r2SCAN run on monoclinic Au3Sn2Si (C2/c) finished: interband ε2 (0.5 eV) = 75, interband ε2 (0.75 eV) = 40, interband ε2 (1 eV) = 31, interband ε2 (1.25 eV) = 30, interband ε2 (1.5 eV) = 34, interband ε2 (2 eV) = 24
r2SCAN run on cubic V4Ni2C (Fd-3m) finished: electrons per atom (filled shells, V 3d) = 3.9, band centre from the Fermi level (filled shells, V 3d) = -2.20 eV, electrons per atom (filled shells, Ni 3d) = 8.7, band centre from the Fermi level (filled shells, Ni 3d) = -2.67 eV, electrons per atom (filled shells, C 2p) = 3.4, band centre from the Fermi level (filled shells, C 2p) = -4.35 eV